First-principles data

[GGA-PBEsol] SrSi4O9 in P-6c2, on the lattice of BaSi4O9: C33 = 288.6 GPa, C44 = 59.70 GPa, Voigt-Reuss-Hill Poisson ratio ν_VRH = 0.264, isotropic aggregate VP = 8.049 km/s, polycrystalline shear wave velocity = 4.557 km/s, θD from elastic constants = 653.2 K
[evGW0@r²SCAN] 2H delafossite YCuO2: calculated lowest direct bandgap = 3.907 eV